formula	space group	method	cell volume per atom [Å³/atom]
Pd3Cu3Sn2	Pmmm	GGA-PBEsol	14.8